Computed values

With PET-MAD-S 1.6 (machine-learned potential), we obtain for Hf2 Ir1 Nb1 O8 in Cmm2 a shear modulus (Hill average) of 84.90 GPa, a Young's modulus (Hill average) of 225.9 GPa, a Poisson's ratio (Hill average) of 0.330, a longitudinal speed of sound in a polycrystal of 6.128 km/s, a transverse speed of sound in a polycrystal of 3.084 km/s and an elastic Debye temperature of 450.5 K.
Calculations on V6In2N in Fm-3m with PET-OMAD-S (machine-learned potential) yield a shear modulus (Hill average) of 51.31 GPa, a Young's modulus (Hill average) of 141.1 GPa, an elastic constant C11 of 208.5 GPa, an elastic constant C12 of 177.6 GPa, an elastic constant C44 of 107.8 GPa and a Poisson's ratio (Hill average) of 0.375.
With HSE06 hybrid DFT, we obtain for VGeAs in I4mm a shear modulus (Hill average) of 131.6 GPa, a Young's modulus (Hill average) of 303.5 GPa, an elastic constant C11 of 310.3 GPa, an elastic constant C12 of 71.36 GPa, an elastic constant C13 of 69.41 GPa and an elastic constant C33 of 272.8 GPa.
Calculations on Mo2 V1 in P-3m1 with PET-OMat-S (machine-learned potential) yield a shear modulus (Hill average) of 83.37 GPa, a Young's modulus (Hill average) of 223.3 GPa, an elastic constant C11 of 336.5 GPa, an elastic constant C12 of 167.9 GPa, an elastic constant C13 of 190.2 GPa and an elastic constant C33 of 313.7 GPa.
Calculations on As4 In4 S1 Zn1 in R3m with PET-OMat-S (machine-learned potential) yield a shear modulus (Hill average) of 24.98 GPa, a Young's modulus (Hill average) of 64.11 GPa, an elastic constant C11 of 85.73 GPa, an elastic constant C12 of 33.12 GPa, an elastic constant C13 of 26.95 GPa and an elastic constant C33 of 98.13 GPa.
Calculations on Cd1 Se2 Te2 Zn3 in Amm2 with Stillinger-Weber (force field) yield a shear modulus (Hill average) of 28.22 GPa, a Young's modulus (Hill average) of 73.79 GPa, a highest zone-centre vibration of the computed cell of 308.1 cm⁻¹, a Poisson's ratio (Hill average) of 0.307, a longitudinal speed of sound in a polycrystal of 4.256 km/s and a transverse speed of sound in a polycrystal of 2.245 km/s.
With PET-OMat-S (machine-learned potential), we obtain for Li1 Sc1 Te2 in P3m1 a shear modulus (Hill average) of 8.32 GPa, a Young's modulus (Hill average) of 22.96 GPa, an elastic constant C11 of 61.23 GPa, an elastic constant C12 of 18.71 GPa, an elastic constant C13 of 18.55 GPa and an elastic constant C33 of 52.28 GPa.
Calculations on Co2 Lu2 Mn1 in Immm with MACE-MPA-0 (machine-learned potential) yield a shear modulus (Hill average) of 32.93 GPa, a Young's modulus (Hill average) of 88.82 GPa, a Poisson's ratio (Hill average) of 0.349, a longitudinal speed of sound in a polycrystal of 3.732 km/s, a transverse speed of sound in a polycrystal of 1.798 km/s and an elastic Debye temperature of 233.8 K.